DFT results

Task: estimate the r2SCAN+rVV10 result for a single Re atom on unsupported monolayer hexagonal BN with a one-ring, six-atom pore (remark: this method missed its lab check; a second code binds it more weakly).
Answer: E_sheet + E_free atom − E_sheet+atom at the most stable site 6.49 eV

Task: estimate the r2SCAN + dilute-defect thermodynamics result for the point defect Pd_i in PdSi (space group Pnma, No. 62) (remark: not checked against measurements).
Answer: effective defect formation energy in the stoichiometric compound at low temperature 2.20 eV

Task: estimate the ωB97X-D3(BJ) result for gaseous SiOF(OH) (name: fluoro(hydroxo)oxosilicon).
Answer: shortest centre–ligand Si–O bond distance 1.506 angstrom, max. central atom-ligand distance d(Si-O) 1.612 angstrom, distance between the silicon and fluorine atoms 1.572 angstrom, smallest F–Si–O bond angle 104 degrees, largest angle subtended at Si by F and O 127 degrees and ∠O–Si–O 129 degrees

Q: What does rev-vdW-DF2//r2SCAN+rVV10 give for the reaction [C3H7O]* + HfCl4 → Cl* + [C3H7O]HfCl3 at a full inhibitor layer of isopropanol (bound by iPrOH → C3H7O* + ½ H2; 3.8 per nm²) on bare Ru(0001) (1.57 nm² cell) (remark: not checked against measurements; the separated products may be too high)?
A: The reaction energy including product desorption, relative to the separated reactants is -0.40 eV.

Task: estimate the RPBE + transition-state theory with a kT/h prefactor result for an O dangling bond (backed by one Si) near the interface of SiO2 on the polar faces of 4H-SiC (3.3 Å into the amorphous SiO2 from interface 1, the Si face, (0001), of 4H-SiC against SiO2, total charge 0, reaction: O-H + H′2 → O-H′ + HH′) (remark: one path at one site in one model; the same calculation in HSE06 missed its lab check).
Answer: common logarithm of the forward rate coefficient in s⁻¹, with zero-point correction, at 125 °C -27.0, common logarithm of the forward rate coefficient in s⁻¹, with zero-point correction, at 400 °C -10.5, log10 k_r (s⁻¹, ZPE-corrected, T = 125 °C) -27.5 and log10 k_r (s⁻¹, ZPE-corrected, T = 400 °C) -10.8

Task: estimate the RPBE result for L12 Al3Lu (remark: not checked against measurements).
Answer: combined area of the spin-up and spin-down Fermi surfaces 24.5 Å⁻², Fermi velocity averaged over the Fermi surface 9.27 ×10⁵ m/s and DOS at E_F 0.362 states/(eV atom)

Q: What does r2SCAN meta-GGA give for a Zn atom (with a share of the trapped electrons; neighbours O at 1.94, 2.02 and 2.02 Å; nearest metal In at 2.66 Å; 1.62 Å from the defect) at an O vacancy (charge 0; the missing O was bonded to 1 In, 1 Ga and 2 Zn; nearest metals Zn at 1.6 Å, In at 1.9 Å, Zn at 2.3 Å, Ga at 2.5 Å and Zn at 3.2 Å) in a-InGaZnO (In:Ga:Zn = 1:1:2) (remark: a learned potential made the glass; it may ionize in a larger cell; includes a lasting rearrangement of the glass)?
A: The change in s-orbital occupation in the atomic sphere relative to the same atom in the defect-free structure is 0.06.

Task: estimate the r2SCAN+rVV10 result for Be-doped wurtzite ZnO with Be on 8.33% of cation sites ((0001) film, -2% biaxial strain, one Zn44Be4O48 SQS).
Answer: volume/cation 21.94 Å³, lattice parameter ratio c/a 1.677, average internal parameter u 0.3696 and in-plane film stress, averaged over the two in-plane directions (tensile > 0) -4.9 GPa

Q: What does rev-vdW-DF2 give for CH3CH(CH2)CH3 adsorbed on Al-terminated γ-TiAl(110) (slab cell with a surface area of 1.37 nm²)?
A: The work function at a coverage of 0.7 per nm² is 4.35 eV and the average QTAIM (Bader) charge per adsorbate at 0.7 nm⁻² is -0.74 e.

Task: estimate the HSE06 (relaxed in HSE06) result for an interstitial N2 molecule in amorphous In-Ga-Zn oxide (In:Ga:Zn = 2:3:1) (at a site beside a void where it rests at charge 0 as an N2 molecule, with N bonded to In at 2.53 Å, and N bonded to no metal, Fermi level at the conduction band minimum, against N2 gas) (remark: a learned potential made the glass; not checked against measurements; without dispersion; one site in one model).
Answer: formation energy at charge 0 1.62 eV

Q: What does r2SCAN meta-GGA give for one Cu interstitial in phosphorus-doped silica glass with one P per eight Si (+1 charge state, Fermi level at the middle of the gap, averaged over supercells using the most stable site in each) (remark: not checked against measurements; the glass is a bond-switching model)?
A: The insertion energy relative to bulk Cu is 1.54 eV and the solution energy referenced to the isolated Cu atom is -2.36 eV.

Task: estimate the r2SCAN meta-GGA result for an O atom (bonded to 3 Ga; 2.40 Å from the defect) at an O vacancy holding one H (charge -1; as H on metal; the missing O was bonded to 3 Ga; nearest metals Ga at 1.6 Å, Ga at 1.6 Å, Ga at 2.1 Å, Ga at 3.3 Å and Ga at 3.4 Å) in glassy Ga2O3 (remark: not checked against measurements; a learned potential made the glass; metals trap two of the electrons, and in HSE06 such forms are almost never as stable as charge +1; without the cell's charged background, about 0.2 eV higher per unit of positive charge; with the core hole its sign may differ).
Answer: initial-state O 1s core-level shift (CLS) from the mean O binding energy in the defect-free film -0.08 eV and O 1s binding energy shift without final-state effects, relative to the same atom in the absence of the defect -0.09 eV

Q: What does DFT-LDA give for polar orthorhombic (Pca21) HfO2 with Y on 12.5% of the cation sites and Ta on 12.5% of the cation sites (stress-free, one quasi-random Hf24Y4Ta4O64 cell, uniform polarization reversal through the tetragonal structure) (remark: not checked against measurements)?
A: The ferroelectric switching barrier is 54.9 meV per formula unit, the E_reversed − E_initial (dopants fixed in place) is -2.1 meV per formula unit and the ferroelectric polarization P_s along c, half of the total reversal 2P_s is 56.0 μC/cm2.

Q: What does PBE0-D3(BJ)//ωB97X-D3(BJ) give for the gas-phase dissociative ionization e⁻ + SnCl2(NMe2) → SnCl2 + NMe2⁺ + 2 e⁻ (remark: not checked against measurements; a ground state's spin is unsure; the ion is taken intact, though it has a lower isomer)?
A: The E_th (thermochemical, 0 K) is 9.74 eV.

Task: estimate the HSE06 + Boltzmann transport with a constant mean free path result for YPt2Si2 (space group I4/mmm, No. 139) (at the r2SCAN equilibrium geometry) (remark: the same calculation in r2SCAN missed its lab check).
Answer: ordinary Hall coefficient for B ∥ a and ω_cτ ≪ 1 at 295 K (R_H < 0 for electrons) 1.85 ×10⁻¹⁰ m³/C, R_H (ordinary, B → 0, B ∥ c, T = 295 K, negative if electron-like) -0.497 ×10⁻¹⁰ m³/C and low-field ordinary Hall constant at 295 K, averaged over field directions (positive if hole-like) 1.07 ×10⁻¹⁰ m³/C

Task: estimate the ωB97M-V//r2SCAN+rVV10 result for the reaction [C2H3O2]* + Hf(NMe2)4 → NMe2* + [C2H3O2]Hf(NMe2)3 (Hf(NMe2)4 = tetrakis(dimethylamido)hafnium) at a full inhibitor layer of acetic acid (bound by AcOH + NH2* → C2H3O2* + NH3; 4.3 per nm²), less one molecule per cell, on a-Si3N4 surface bearing 4.3 NH2 groups and 4.3 NH groups per nm² (in-plane cell area 1.16 nm²) (remark: not checked against measurements; from a constrained structure, not a true saddle; its edge-sharing tetrahedra may be unusually reactive; one patch of a glass that a learned potential made; the slab has a lower form).
Answer: transition-state energy relative to the separated reactants 0.00 eV and activation energy E_a referenced to the adsorbed state 1.24 eV

Task: estimate the r2SCAN+rVV10 result for a free-standing (01-12)-cut membrane of corundum-structured Al2O3 (R-3c) comprising 8 cationic layers (planes indexed using lattice constants 4.8, 4.8, 13.0 Å, after adsorption of 3 H2O on each face of the 24 Å² cell) (remark: not checked against measurements; some molecules are loosely bound and turn easily; sensitive to the arrangement of H; the k-mesh can miss a band edge).
Answer: E_vac − E_VBM averaged over both surfaces 6.07 eV, E_ea averaged over the two sides 0.80 eV and theoretical band gap (counting any surface states) 5.26 eV

Task: estimate the HSE06 ΔSCF on r2SCAN+rVV10 geometries result for an N atom (in C4H12N2Sn; bonded to 2 C and Sn; N-C 1.44 to 1.45 Å, N-Sn 2.02 Å) of reacted Sn(NMe2)4 (split into C4H12Cl2N2Sn (with Cl2 from the slab, with no bond to the surface) and 2 × C2H6N (on Si)) on Cl-terminated Si(100)-(2×1) (one Cl per dimer atom) (adsorbed at a surface density of 0.85 × 10¹⁴ per cm²) (remark: not checked against measurements; other products may be lower).
Answer: N 1s core-electron binding energy shift (ΔCEBE) relative to N attached to 2 C and one Sn in gaseous Sn(N(CH3)2)4 0.14 eV

Task: estimate the rev-vdW-DF2//r2SCAN+rVV10 result for the ligand transfer O* + NbF5 → O-NbF4* + F*, which hands F to a top Hf atom (originally bonded to 6 O) on clean (-111) facet of m-HfO2 (1.31 nm² slab cell) (remark: not checked against measurements; a higher saddle may lie on the way).
Answer: activation energy E_a, referenced to the adsorbed state 0.45 eV, transition-state energy relative to the separated reactants -2.50 eV and reverse reaction barrier 0.33 eV

Task: estimate the PBEsol ΔSCF on HSE06 geometries result for an O atom (bonded to 2 Si at 1.63 to 1.64 Å with an angle of 142°; 3.2 Å from the defect's centre; 1.7 Å into the amorphous SiO2 from the interface) at a Si dangling bond (backed by three Si, a model of the Pb1 centre) (charge 0; spin moment 1 μB; 0.6 Å into the Si from the interface) in a stack of nitrogen-containing SiO2 on the (001) surface of silicon (remark: atoms' shifts narrowly missed their lab check; one small model of the interface).
Answer: initial-state O 1s binding energy shift relative to the same atom in the defect-free structure -0.01 eV and final-state (screening) contribution to the O 1s binding energy shift relative to the same atom in the defect-free structure -0.04 eV

Task: estimate the DFT (PBEsol) result for polar orthorhombic HfO2 (space group Pca2_1) with 3.12% of the cations replaced by Sc and 1.56% of the anions replaced by H (unstressed, one Hf31ScO63H special quasi-random structure, single-domain, long axis labelled 1, positive 3 along the polarization relative to the fluorite parent phase) (remark: not checked against measurements).
Answer: piezoelectric tensor component e33 -1.27 C/m², piezoelectric tensor component e31 -1.48 C/m², piezoelectric tensor component e32 -1.37 C/m², piezoelectric tensor component e15 -0.23 C/m² and piezoelectric tensor component e24 0.64 C/m²

Q: What does HSE06 hybrid DFT give for Cu on Al's site in YAl3N4 (space group Cm) (an ordered alloy, on the 2a site with 4 N neighbours at a mean 1.96 Å) (remark: less sure for a partly filled d or f shell; the host's gap may be too narrow; this method missed its lab check)?
A: The (3+/-) CTL above the VBM is 0.80 eV, the (3+/-) CTL below the CBM is 2.94 eV, the (-/2-) CTL above the VBM is 2.22 eV and the (-/2-) CTL below the CBM is 1.52 eV.

Q: What does a collision-limit estimate on PBE0-D3(BJ) give for the gas-phase reaction As(NEt2)3 → As(NEt2)2 + NEt2 (remark: not checked against measurements)?
A: The log10 of the upper-bound first-order rate constant (s⁻¹) in the high-pressure limit at 200 °C is -2.6, the log10 of the upper-bound first-order rate constant (s⁻¹) in the high-pressure limit at 300 °C is 1.5 and the log10 of the upper-bound first-order rate constant (s⁻¹) in the high-pressure limit at 400 °C is 4.4.

Task: estimate the harmonic transition-state theory on RPBE//rev-vdW-DF2 result for the elementary step *MoO2F2 + *BH2 → *MoO2F + *BH2F on the Mo(110) surface (remark: the saddle is only one stage's, and another may be higher; DFT didn't follow the whole path).
Answer: log10 of the forward rate constant in s⁻¹ at 200 °C, per site at unit coverages 3.0, log10 of the forward rate constant in s⁻¹ at 300 °C, per site at unit coverages 4.6, log10 of the forward rate constant in s⁻¹ at 400 °C, per site at unit coverages 5.8 and base-10 logarithm of the per-site reverse rate constant in s⁻¹ at 300 °C and unit coverages 5.0

Q: What does HSE06 hybrid DFT give for the point defect B_O in ferroelectric LiNbO3?
A: The B–O nearest-neighbour bond length for charge -1 is 1.41 angstrom, the B off-site displacement, q = -1 is 1.58 angstrom, the B–Nb nearest-neighbour bond length for charge -3 is 2.06 angstrom and the B off-site displacement, q = -3 is 0.78 angstrom.

Task: estimate the r2SCAN+rVV10 result for a 5-layer stack of MoS2 in AbA CaC AcA CaC AcA stacking (stacking written from the bottom layer up, anion sites capitalized) (remark: not checked against measurements).
Answer: conduction band edge E_c at 0.53 of the Γ–K distance from the zone center, relative to the vacuum level on the upper side -4.421 eV, wavefunction weight on layer 1 from the bottom at the conduction band edge E_c 4 %, wavefunction weight on layer 2 from the bottom at the conduction band edge E_c 21 %, wavefunction weight on layer 3 from the bottom at the conduction band edge E_c 35 %, wavefunction weight on layer 4 from the bottom at the conduction band edge E_c 29 % and wavefunction weight on layer 5 from the bottom at the conduction band edge E_c 10 %

Task: estimate the ωB97M(2)//PBE0-D3(BJ) result for the gas-phase reaction [LiI]2 → 2 LiI.
Answer: enthalpy of dissociation at 298 K 185.1 kJ/mol

Task: estimate the HSE06 on r2SCAN geometries result for InGaZnO4 (space group R3m) doped with 1.4×10²¹ cm⁻³ Ti on 11.1% of the Ga sites (Ga and Zn ordered into separate layers, periodic impurities in the neutral charge state, lattice vectors from r2SCAN before doping, SOC off) (remark: not checked against measurements).
Answer: center of gravity of the titanium d level in the conduction band referenced to the valence band maximum 5.00 eV, Ti d-band minimum in the conduction band (relative to E_V) 4.75 eV, E_top − E_VBM for the Ti d level in the conduction band 5.52 eV, proportion of states occupied in the conduction-band Ti d level 0.0 % and percentage titanium character of the resonant Ti d level in the conduction band 74 %

Task: estimate the ωB97M(2)//PBE0-D3(BJ) result for the gas-phase reaction SiCl(CH3)3 → Si(CH2)(CH3)2 + HCl (remark: not checked against measurements).
Answer: heat of reaction, ΔH, at 298 K 325.9 kJ/mol

Task: estimate the r2SCAN+rVV10 result for a shorted capacitor of wurtzite Al0.67Sc0.33N (0001) between Al-ended RhAl(001) electrodes (8 cation planes thick, ordered alloy with zigzag chains of the rarer cation, CsCl-type RhAl strained to fit the film, abrupt single-domain model, planes counted from the interface that the polarization points away from) (remark: not checked against measurements; the electrode is strained by up to 5.3%).
Answer: mean net Bader charge on the cations of cation layer 7 2.22 e and mean net Bader charge on the cations of cation layer 8 2.01 e

Task: estimate the harmonic transition-state theory on RPBE//rev-vdW-DF2 result for the surface reaction TiCl4* + SiH3* ⟶ TiCl3* + SiH3Cl* on the Si-terminated C54-TiSi2(111) slab (remark: a pose with a barely broken bond is lower; further bonds break past the saddle).
Answer: base-10 logarithm of the per-site reverse rate constant in s⁻¹ at 300 °C and unit coverages 5.0

Task: estimate the rev-vdW-DF2 result for Cu(dmap)2 adsorbed on Al-terminated θ-CuAl2(001) (dmap: 1-dimethylamino-2-propoxide).
Answer: ΔZPVE on adsorption 0.03 eV, net charge of the adsorbed species by Bader analysis -2.03 e, work function shift on adsorption at 1 adsorbate per 1.83 nm² -1.17 eV and highest harmonic wavenumber of the adsorbate 3051 1/cm